DFT results

Compound; Space group; Functional; Mean distance from K to its 4 nearest neighbours [Å]; Mean distance from Na to its 4 nearest neighbours [Å]
K3NaH2O2Cl2; Pm; r2SCAN; 2.748; 2.487
KNa3H2O2Cl2; Pm; r2SCAN; 2.682; 2.473